compound  symmetry  method  net magnetization [μ_B/atom]
Ni2Cu4InSb  P-4m2  r2SCAN+rVV10  0.00